With HSE, we obtain for C32H28MnO10 (space group P-1) a computed energy band gap of 2.71 eV.